Calculated properties

crystal; symmetry; theory; remark; result; experiment
MoIn31Se40S8; P1; r²SCAN+rVV10; -; "largest atomic moment 1.88 μB; magnetisation 0.00 T; lead of parallel spins over the best other order -2 meV per magnetic atom"; -
Al2LuGdO6; Pmn21; r2SCAN meta-GGA; the magnetic order is undecided; "largest atomic moment 6.85 μB; magnetisation 0.80 T; lead of parallel spins over the best other order 0.0 meV per magnetic atom"; -
NiTaB2; Cmcm; r2SCAN meta-GGA; the magnetic order is undecided; "largest atomic moment 0.44 μB; magnetisation 0.00 T; size of the spin polarisation at Fermi level 0.00 %; lead of parallel spins over the best other order -2 meV per magnetic atom"; -
Co3AuGa2; Pmma; r2SCAN meta-GGA; the magnetic order is undecided; "largest atomic moment 1.72 μB; magnetisation 0.70 T; size of the spin polarisation at Fermi level 51 %; lead of parallel spins over the best other order 3 meV per magnetic atom"; -
Ba3O8; Pmma; r2SCAN meta-GGA; -; "largest atomic moment 0.34 μB; magnetisation 0.00 T; lead of parallel spins over the best other order -1.3 meV per magnetic atom"; -
IrCu6O8; C2/m; r2SCAN meta-GGA; the magnetic order is undecided; "largest atomic moment 0.52 μB; magnetisation 0.06 T; size of the spin polarisation at Fermi level 65 %"; -
full-Heusler MnCo2Ge; -; r2SCAN meta-GGA; -; "largest atomic moment 3.17 μB; magnetisation 1.27 T; size of the spin polarisation at Fermi level 80 %; lead of parallel spins over the best other order 150 meV per magnetic atom"; ordered moment 3.61 μB (for Mn, spin moment, neutron scattering), saturation magnetisation 1.307 T (bulk)
Pt4Co; I4/mmm; DFT (PBEsol); -; "largest atomic moment 1.97 μB; magnetisation 0.00 T; size of the spin polarisation at Fermi level 0.00 %; lead of parallel spins over the best other order -5 meV per magnetic atom"; -
U2MnN3; Immm; r2SCAN meta-GGA; -; "largest atomic moment 2.29 μB; magnetisation 0.23 T; size of the spin polarisation at Fermi level 71 %"; -
GaEu3O; P21/m; r2SCAN meta-GGA; -; "largest atomic moment 6.79 μB; magnetisation 0.00 T; size of the spin polarisation at Fermi level 0.00 %; lead of parallel spins over the best other order -10 meV per magnetic atom"; -
Sr16MnCr7W8O48; I4/m; r²SCAN+U; the magnetic order is undecided; "largest atomic moment 4.11 μB; magnetisation 0.06 T; size of the spin polarisation at Fermi level 100 %; lead of parallel spins over the best other order -92 meV per magnetic atom"; -
MoK3O5; P21/c; r²SCAN+U; the magnetic order is undecided; "largest atomic moment 0.93 μB; magnetisation 0.07 T; lead of parallel spins over the best other order 0.0 meV per magnetic atom"; -